Simulation summary

formula; symmetry; system; functional; remark; specific surface energy [J/m^2]
La3PdSn3Ge2; P-62m; (10-10) surface, 13.2 Å film; BEEF-vdW; doubtful: it includes the strain energy of another functional's geometry; 0.68